Calculated properties

| Formula | Symmetry | Theory | Bulk modulus B [GPa] |
|---|---|---|---|
| Heusler Co<sub>2</sub>MnSi | - | r2SCAN meta-GGA | 238 |
| Cs<sub>2</sub>Hg<sub>2</sub>TeS<sub>2</sub> | Amm2 | r2SCAN+rVV10 | 13 |
| Co2FeGa | Fm-3m | r2SCAN meta-GGA | 203 |
| triberyllium diphosphide | P4<sub>2</sub>/nmc | r2SCAN meta-GGA | 95 |
| ZrSnO4 | Cmmm | r2SCAN meta-GGA | 209 |
| Rb<sub>2</sub>PbSn | C2/c | r2SCAN+rVV10 | 13 |
| Na2FeAlMo2O10 | P1 | r2SCAN+U | 74 |
| Mn<sub>2</sub>MoF<sub>7</sub> | P2<sub>1</sub> | r2SCAN+U | 48 |
| La2CuAlO6 | R32 | r2SCAN+U | 185 |
| W<sub>2</sub>Si | I4/mcm | r2SCAN meta-GGA | 299 |
| Cs<sub>8</sub>TeSe<sub>3</sub> | I4/mmm | r2SCAN meta-GGA | 13 |
| Fe<sub>2</sub>GaAl | I4/mmm | r2SCAN meta-GGA | 136 |